PBEsol on rescaled r2SCAN geometries gives a freestanding [001]-oriented nanowire, 0.63 nm in diameter, of Al<sub>3</sub>Hf in I4/mmm (D0₂₂ phase, 16 atoms per 1D unit cell, Al<sub>12</sub>Hf<sub>4</sub>) (remark: partly reconstructed from the ideal cut) a largest local magnetic moment on any atom of 0.24 μ_B, a minimum local magnetic moment (negative if antiparallel to the largest) of 0.00 μ_B and a sum of local magnetic moments per 16-atom cell of 0.86 μ_B.
DFT (r2SCAN) gives (100) cleavage with Nb replacing Mo atoms at the fracture plane in molybdenum (Mo) in Im-3m (niobium sheet concentration 2.52/nm², equivalent to 1 in every 4 primitive planar cells, neutral supercell, split at an interlayer distance of 1.58 Å) (remark: may be of another magnetic state; r2SCAN probably overstates the clean faces' magnetism) a largest local moment μ<sub>max</sub> for a cleavage gap opened by 2.2 Å without relaxation of 0.81 μ_B and a largest magnetic moment on any atom after complete rigid separation of 0.99 μ_B.
PBEsol on rescaled r2SCAN geometries gives a freestanding 0.43-nm-thick (10-11)-oriented thin film of tantalum disilicide (TaSi<sub>2</sub>) in P6<sub>2</sub>22 (11-layer slab, Si-terminated on both sides, outermost Si–Si interlayer spacing 0.67 Å before relaxation) (remark: functionals differ widely on its moments) a largest local magnetic moment on any atom of 0.12 μ_B, a minimum local magnetic moment (negative if antiparallel to the largest) of 0.00 μ_B and a sum of local magnetic moments per 11-atom cell of 0.22 μ_B.
PBEsol on rescaled r2SCAN geometries gives a freestanding 1.01-nm-thick (110)-oriented thin film of triniobium aluminide (Nb<sub>3</sub>Al) in Pm-3n (11-atomic-layer slab, Nb-terminated on both sides, unrelaxed spacing of 0.92 Å to the subsurface Al layer) (remark: functionals differ widely on its moments) a largest local magnetic moment on any atom of 0.00 μ_B.
PBEsol on rescaled r2SCAN geometries gives a freestanding [110]-oriented nanowire, 0.44 nm in diameter, of Os<sub>2</sub>Al<sub>3</sub> in I4/mmm (5 atoms per unit cell, composition Al<sub>3</sub>Os<sub>2</sub>) (remark: partly reconstructed from the ideal cut) a largest local magnetic moment on any atom of 0.14 μ_B, a minimum local magnetic moment (negative if antiparallel to the largest) of 0.03 μ_B and a sum of local magnetic moments per 5-atom cell of 0.31 μ_B.
DFT (r2SCAN) predicts that cleavage fracture on (100) planes in cadmium selenide (CdSe) in F-43m (cleaved between atomic layers 1.53 Å apart, one surface Se-terminated and the other Cd-terminated) (remark: may depend on the slab's thickness) has a largest magnetic moment on any atom after complete rigid separation of 0.50 μ_B.
DFT (r2SCAN) predicts that cleavage fracture on (0001) planes in chromium disilicide (CrSi<sub>2</sub>) in P6<sub>2</sub>22 (C40 structure, cleaved between layers 2.10 Å apart, both surfaces terminated by Cr and Si) has a largest magnetic moment on any atom after complete rigid separation of 2.03 μ_B.
DFT (r2SCAN) predicts that a free-standing 0.6 nm diameter [110] nanowire of TaC in Fm-3m (8 atoms per repeat, as Ta4C4) (remark: magnetic here, unlike the bulk, perhaps spuriously) has a largest local magnetic moment on any atom of 0.34 μ_B, a minimum local magnetic moment (negative if antiparallel to the largest) of -0.34 μ_B and a sum of local magnetic moments per 8-atom cell of 0.00 μ_B.
RPBE on rescaled PBEsol geometries predicts that a free-standing 1.74 nm diameter [110] nanowire of CoAl in Pm-3m (84 atoms per repeat, as Al42Co42) has a largest local magnetic moment on any atom of 1.43 μ_B, a minimum local magnetic moment (negative if antiparallel to the largest) of -1.33 μ_B and a sum of local magnetic moments per 84-atom cell of 6.57 μ_B.
PBEsol on rescaled r2SCAN geometries predicts that a free-standing 0.63 nm diameter [100] nanowire of Ru2Al3 in I4/mmm (7 atoms per repeat, as Al4Ru3) (remark: its moments gain little, and may vanish with more k-points) has a largest local magnetic moment on any atom of 0.06 μ_B, a minimum local magnetic moment (negative if antiparallel to the largest) of 0.00 μ_B and a sum of local magnetic moments per 7-atom cell of 0.18 μ_B.
DFT (r2SCAN) predicts that cleavage fracture on (10-11) planes in aluminum nitride (AlN) in P6<sub>3</sub>mc (wurtzite, fracture between planes separated by 0.39 Å, exposing Al on both cleaved faces) (remark: may depend on the slab's thickness) has a largest magnetic moment on any atom after complete rigid separation of 0.32 μ_B.
DFT (r2SCAN) predicts that cleavage fracture on (111) planes in niobium carbide (NbC) in Fm-3m (cleaved between atomic layers 1.29 Å apart, one surface C-terminated and the other Nb-terminated) (remark: r2SCAN probably overstates the clean faces' magnetism) has a largest local moment μ<sub>max</sub> for a cleavage gap opened by 2.6 Å without relaxation of 0.34 μ_B, a largest local moment μ<sub>max</sub> for a cleavage gap opened by 3.6 Å without relaxation of 0.36 μ_B and a largest magnetic moment on any atom after complete rigid separation of 0.37 μ_B.
DFT (r2SCAN) predicts that a free-standing 1 nm diameter [111] nanowire of ScAl in Pm-3m (24 atoms per repeat, as Al12Sc12) (remark: partly reconstructed from the ideal cut; magnetic here, unlike the bulk, perhaps spuriously) has a largest local magnetic moment on any atom of 0.45 μ_B, a minimum local magnetic moment (negative if antiparallel to the largest) of -0.13 μ_B and a sum of local magnetic moments per 24-atom cell of 2.37 μ_B.
RPBE on rescaled PBEsol geometries predicts that a freestanding 0.79-nm-thick (0001)-oriented thin film of cobalt (Co) in P6<sub>3</sub>/mmc (4 atomic layers thick, top surface covered by an ordered oxygen overlayer at 9.6 atoms nm⁻²) has a largest local magnetic moment on any atom of 1.79 μ_B, a minimum local magnetic moment (negative if antiparallel to the largest) of 0.09 μ_B and a sum of local magnetic moments per 9-atom cell of 13.41 μ_B.
RPBE on rescaled r2SCAN geometries predicts that a freestanding 0.46-nm-thick (0001)-oriented thin film of titanium (Ti) in P6<sub>3</sub>/mmc (2-layer slab) has a largest local magnetic moment on any atom of 0.85 μ_B, a minimum local magnetic moment (negative if antiparallel to the largest) of -0.85 μ_B and a sum of local magnetic moments per 2-atom cell of 0.00 μ_B.